Computed values

Crystal & Case & Method & Remark & Result \\
\hline
Hf(NEtMe)4 adsorbed on Si(100)-(2×1), with one H on each dimer atom & molecular adsorbate, areal density 0.42 nm⁻² & r2SCAN+rVV10 & - & d$_{min}$(Hf_ads···H_surf), nonbonded 3.57 Å \\
Hf(OMe)4 adsorbed on Co(0001), with a full layer of H in fcc hollows & molecular adsorbate, areal density 1.19 nm⁻² & r2SCAN+rVV10 & - & d$_{min}$(Hf_ads···H_surf), nonbonded 3.20 Å; largest change in Hf-O bond length on adsorption 0.012 Å \\
HfI4 adsorbed on α-cristobalite SiO2(101) with 2.4 OSiMe3 and 2.4 OH per nm² & coverage 0.61 per nm², intact & r2SCAN+rVV10 & distant slab atoms move, so it may depend on the cell's size; one of several forms of this termination & d$_{min}$(Hf_ads···H_surf), nonbonded 3.13 Å; largest change in Hf-I bond length on adsorption 0.010 Å \\
Hf(NMe2)4 adsorbed on Si0.5Ge0.5(100)-(2×1), with one H on each dimer atom & molecular adsorbate, areal density 0.82 nm⁻² & r2SCAN+rVV10 & one random arrangement of the alloy & d$_{min}$(Hf_ads···H_surf), nonbonded 3.17 Å; largest change in Hf-N bond length on adsorption 0.011 Å \\